Computed values

formula & system & functional & remark & reaction energy per H of filling the vacancy from H2 gas (negative if favourable) (charge 0 when empty and +1 when filled, Fermi level at the conduction band minimum) [eV] & reaction energy per H of filling the vacancy from H2 gas (negative if favourable) (charge +2 when empty and +1 when filled, Fermi level at the conduction band minimum) [eV] \\
\hline
O vacancy holding one H in amorphous In-Sn oxide (In:Sn = 1:1) & averaged over sites & DFT-r2SCAN & a learned potential made the glass; not checked against measurements & -0.50 & -0.09 \\